{"formula": "tetragonal perovskite SrRuO3", "sg": "No. 140", "case": "+2.4% [110] uniaxial strain, lateral dimensions fixed", "measured": "unstrained SrRuO3 (perovskite, Pnma): ordered moment 1.4 μB (for Ru, neutron diffraction)", "xc": "LDA", "near-Fermi-level density of states (DOS, window half-width ≈ 0.2 eV) [states/eV per atom]": 0.828, "spin polarization ratio near the Fermi energy [%]": -13.06, "largest local spin magnetic moment μ_spin [μ_B]": 0.540, "uniaxial normal stress (compression negative) [GPa]": 6.350}